DFT results

| compound | case | functional | remark | initial-state ΔBE(In 1s) vs. the In mean in the defect-free film [eV] | In 1s binding energy shift in the initial-state approximation, relative to the same atom without the defect [eV] |
|---|---|---|---|---|---|
| InGaZnO4 in a low-density amorphous state at 5.24 g/cm³ | In atom (bonded to 5 O; 3.51 Å from the defect) at interstitial H (charge -1; as H on metal; nearest metals Zn at 1.6 Å, Zn at 1.7 Å, Ga at 2.7 Å, Zn at 3.1 Å and In at 3.1 Å) | DFT (r2SCAN) | not checked against measurements; a learned potential made the glass; usually not the lowest form at this charge; without the cell's charged background, about 0.2 eV higher per unit of positive charge; with the core hole its sign may differ | -0.09 | -0.05 |
| amorphous In-Ga-Zn oxide (In:Ga:Zn = 3:1:2) | In atom (with a share of the trapped electrons; neighbours O at 2.07, 2.13, 2.27 and 2.34 Å; nearest metal In at 2.97 Å; 1.72 Å from the defect) at an O vacancy (charge 0; the missing O was bonded to 4 In; nearest metals In at 1.7 Å, In at 2.1 Å, In at 2.2 Å, In at 2.4 Å and Ga at 3.4 Å) | DFT (r2SCAN) | not checked against measurements; a learned potential made the glass; includes a lasting rearrangement of the glass; with the core hole its sign may differ | 0.03 | 0.23 |
| amorphous InGaZnO_x (In/Ga/Zn molar ratio 2/2/1) | In atom (bonded to 6 O; to 5 O without the defect; 2.73 Å from the defect) at interstitial H (charge -1; as a hydroxyl; nearest metals Zn at 2.5 Å, In at 2.7 Å, Zn at 2.7 Å, In at 3.0 Å and Ga at 3.1 Å) | DFT (r2SCAN) | not checked against measurements; a learned potential made the glass; metals trap two of the electrons, and in HSE06 such forms are almost never as stable as charge +1; without the cell's charged background, about 0.2 eV higher per unit of positive charge; with the core hole its sign may differ | -0.16 | 0.21 |
| amorphous InGaZnO_x (In/Ga/Zn molar ratio 2/1/1) | In atom (bonded to 5 O; to 6 O without the defect; 3.98 Å from the defect) at an O vacancy holding two H (charge 0; as two H on metals; the missing O was bonded to 3 In and 1 Zn; nearest metals In at 2.0 Å, In at 2.2 Å, In at 2.3 Å, Zn at 3.1 Å and Ga at 3.6 Å) | DFT (r2SCAN) | not checked against measurements; a learned potential made the glass; with the core hole its sign may differ | -0.30 | 0.21 |
| amorphous InGaZnO_x (In/Ga/Zn molar ratio 2/1/2) | In atom (bonded to 5 O; 2.60 Å from the defect) at interstitial H (charge +1; as a hydroxyl; nearest metals In at 2.6 Å, Zn at 2.7 Å, In at 2.7 Å, In at 2.7 Å and In at 2.8 Å) | DFT (r2SCAN) | not checked against measurements; a learned potential made the glass; without the cell's charged background, about 0.2 eV higher per unit of positive charge; with the core hole its sign may differ | 0.34 | 0.09 |
| amorphous InGaZnO_x (In/Ga/Zn molar ratio 4/1/1) | In atom (with a share of the trapped electrons; neighbours O at 2.13, 2.16, 2.18 and 2.23 Å; nearest metal Zn at 3.03 Å; 1.96 Å from the defect) at an O vacancy (charge 0; the missing O was bonded to 3 In and 1 Zn; nearest metals Zn at 1.9 Å, In at 2.0 Å, In at 2.1 Å, In at 2.3 Å and In at 3.7 Å) | DFT (r2SCAN) | not checked against measurements; a learned potential made the glass; it may ionize in a larger cell; with the core hole its sign may differ | 0.48 | 0.28 |
| amorphous In-Zn oxide (In:Zn = 1:1) | In atom (bonded to 6 O; 3.62 Å from the defect) at interstitial H (charge -1; as H on metal; nearest metals Zn at 1.7 Å, In at 1.9 Å, Zn at 2.5 Å, Zn at 3.2 Å and In at 3.3 Å) | DFT (r2SCAN) | not checked against measurements; a learned potential made the glass; usually not the lowest form at this charge; without the cell's charged background, about 0.2 eV higher per unit of positive charge; with the core hole its sign may differ | -0.28 | 0.05 |
| amorphous InGaZnO_x (In/Ga/Zn molar ratio 5/1/6) | In atom (bonded to 6 O; 2.65 Å from the defect) at interstitial H (charge -1; as H on metal; nearest metals Zn at 1.7 Å, Zn at 1.8 Å, In at 2.6 Å, In at 2.9 Å and Ga at 3.0 Å) | DFT (r2SCAN) | not checked against measurements; a learned potential made the glass; usually not the lowest form at this charge; without the cell's charged background, about 0.2 eV higher per unit of positive charge; with the core hole its sign may differ | 0.05 | 0.18 |
| amorphous In-Ga-Zn oxide (In:Ga:Zn = 10:1:1) | In atom (bonded to 5 O; 2.71 Å from the defect) at interstitial H (charge -1; as a hydroxyl; nearest metals In at 2.6 Å, In at 2.7 Å, In at 2.7 Å, In at 2.8 Å and In at 2.9 Å) | DFT (r2SCAN) | not checked against measurements; a learned potential made the glass; it may ionize in a larger cell; metals trap two of the electrons, and in HSE06 such forms are almost never as stable as charge +1; without the cell's charged background, about 0.2 eV higher per unit of positive charge; with the core hole its sign may differ | 0.42 | 0.60 |
| amorphous InGaZnO_x (In/Ga/Zn molar ratio 1/3/2) | In atom (bonded to 6 O; 3.90 Å from the defect) at interstitial H (charge +1; as a hydroxyl; nearest metals Ga at 2.4 Å, Ga at 2.5 Å, Ga at 2.5 Å, Ga at 2.7 Å and In at 3.2 Å) | DFT (r2SCAN) | not checked against measurements; a learned potential made the glass; without the cell's charged background, about 0.2 eV higher per unit of positive charge; with the core hole its sign may differ | 0.73 | 0.10 |
| amorphous In-Ga oxide (In:Ga = 3:1) | In atom (bonded to 6 O; 3.88 Å from the defect) at an O vacancy (charge 0; the missing O was bonded to 1 In and 2 Ga; nearest metals Ga at 2.0 Å, In at 2.0 Å, Ga at 2.7 Å, Ga at 3.2 Å and In at 3.5 Å) | DFT (r2SCAN) | not checked against measurements; a learned potential made the glass; with the core hole its sign may differ | 0.35 | 0.15 |
| amorphous ternary oxide containing indium and zinc in a mole ratio of 1 to 3 | In atom (bonded to 6 O; 3.81 Å from the defect) at an O vacancy (charge +2; the missing O was bonded to 2 In and 2 Zn; nearest metals Zn at 1.8 Å, Zn at 2.4 Å, In at 2.6 Å, Zn at 2.6 Å and In at 2.7 Å) | DFT (r2SCAN) | not checked against measurements; a learned potential made the glass; without the cell's charged background, about 0.2 eV higher per unit of positive charge; with the core hole its sign may differ | -0.22 | 0.03 |
| amorphous InGaZnO_x (In/Ga/Zn molar ratio 5/1/3) | In atom (bonded to 5 O; 3.36 Å from the defect) at interstitial H (charge +1; as a hydroxyl; nearest metals Zn at 2.2 Å, Ga at 2.5 Å, In at 2.7 Å, In at 2.7 Å and In at 2.7 Å) | DFT (r2SCAN) | not checked against measurements; a learned potential made the glass; the structure isn't a minimum in HSE06; without the cell's charged background, about 0.2 eV higher per unit of positive charge; with the core hole its sign may differ | 0.07 | 0.20 |
| amorphous InGaZnO_x (In/Ga/Zn molar ratio 3/1/1) | In atom (bonded to 5 O; 3.10 Å from the defect) at interstitial H (charge -1; as H on metal; nearest metals Zn at 1.7 Å, In at 1.9 Å, Zn at 2.5 Å, Ga at 3.0 Å and In at 3.1 Å) | DFT (r2SCAN) | not checked against measurements; a learned potential made the glass; usually not the lowest form at this charge; without the cell's charged background, about 0.2 eV higher per unit of positive charge; with the core hole its sign may differ | -0.03 | -0.15 |
| amorphous InGaZnO_x (In/Ga/Zn molar ratio 4/2/3) | In atom (with a share of the trapped electrons; neighbours O at 2.15, 2.29 and 2.39 Å; nearest metal Zn at 2.67 Å; 1.36 Å from the defect) at an O vacancy (charge 0; the missing O was bonded to 1 In, 1 Ga and 1 Zn; nearest metals In at 1.4 Å, Zn at 1.9 Å, Zn at 2.7 Å, Ga at 3.1 Å and In at 3.4 Å) | DFT (r2SCAN) | not checked against measurements; a learned potential made the glass; with the core hole its sign may differ | 0.33 | -0.04 |
| In2O3 (amorphous) | In atom (bonded to 5 O; 2.76 Å from the defect) at an O vacancy holding two H (charge +2; as one H on metal and a hydroxyl; the missing O was bonded to 4 In; nearest metals In at 2.0 Å, In at 2.3 Å, In at 2.4 Å, In at 3.0 Å and In at 3.7 Å) | DFT (r2SCAN) | not checked against measurements; a learned potential made the glass; without the cell's charged background, about 0.2 eV higher per unit of positive charge; with the core hole its sign may differ | 0.40 | 0.13 |
| amorphous In-Ga-Zn oxide (In:Ga:Zn = 1:1:4) | In atom (bonded to 5 O; 2.66 Å from the defect) at an O vacancy holding two H (charge +2; as one H on metal and a hydroxyl; the missing O was bonded to 1 In and 3 Zn; nearest metals Zn at 1.9 Å, Zn at 2.0 Å, Zn at 2.4 Å, In at 2.6 Å and Ga at 3.1 Å) | DFT (r2SCAN) | not checked against measurements; a learned potential made the glass; without the cell's charged background, about 0.2 eV higher per unit of positive charge; with the core hole its sign may differ | -0.02 | 0.21 |
| amorphous InGaZnO_x (In/Ga/Zn molar ratio 2/3/1) | In atom (bonded to 6 O; to 5 O without the defect; 3.51 Å from the defect) at an O vacancy holding two H (charge +2; as one H on metal and a hydroxyl; the missing O was bonded to 2 In, 1 Ga and 1 Zn; nearest metals Ga at 1.8 Å, In at 2.2 Å, Zn at 2.5 Å, In at 2.5 Å and In at 3.6 Å) | DFT (r2SCAN) | not checked against measurements; a learned potential made the glass; without the cell's charged background, about 0.2 eV higher per unit of positive charge; with the core hole its sign may differ | 0.07 | 0.10 |
| amorphous InGaZnO_x (In/Ga/Zn molar ratio 1/2/1) | In atom (bonded to 6 O; 3.89 Å from the defect) at interstitial H (charge -1; as H on metal; nearest metals Zn at 1.6 Å, Ga at 1.8 Å, In at 3.1 Å, Ga at 3.2 Å and Ga at 3.2 Å) | DFT (r2SCAN) | not checked against measurements; a learned potential made the glass; usually not the lowest form at this charge; without the cell's charged background, about 0.2 eV higher per unit of positive charge; with the core hole its sign may differ | -0.18 | -0.25 |
| amorphous In-Ga-Zn oxide (In:Ga:Zn = 1:1:2) | In atom (bonded to 5 O; 3.91 Å from the defect) at interstitial H (charge -1; as H on metal; nearest metals Zn at 1.6 Å, Zn at 1.9 Å, Zn at 2.6 Å, Ga at 2.8 Å and Zn at 3.2 Å) | DFT (r2SCAN) | not checked against measurements; a learned potential made the glass; usually not the lowest form at this charge; without the cell's charged background, about 0.2 eV higher per unit of positive charge; with the core hole its sign may differ | -0.04 | -0.03 |
| amorphous ternary oxide containing indium and gallium in a mole ratio of 1 to 1 | In atom (bonded to 4 O; to 5 O without the defect; 3.87 Å from the defect) at an O vacancy (charge 0; the missing O was bonded to 1 In and 2 Ga; nearest metals Ga at 1.5 Å, Ga at 1.6 Å, In at 2.3 Å, In at 3.5 Å and Ga at 3.6 Å) | DFT (r2SCAN) | not checked against measurements; a learned potential made the glass; includes a lasting rearrangement of the glass; with the core hole its sign may differ | 0.28 | -0.06 |